Simulation summary

Task: estimate the ωB97X-D3(BJ) result for the post-reaction complex for the gas-phase ligand metathesis RhHCl2 + AlH3 → RhH2Cl + AlH2Cl (triplet).
Answer: MBO(H–H) for the extra bond between the two reactants 0.15, Hirshfeld group charge Q of the atoms originating from the first reactant -0.12 e and excess of spin-up over spin-down electrons on the first reactant's atoms 1.84